Simulation summary

According to r2SCAN+rVV10, a random alloy of MoSe1.5S0.5 [P63/mmc] has a V/N of 20.1 A^3/atom.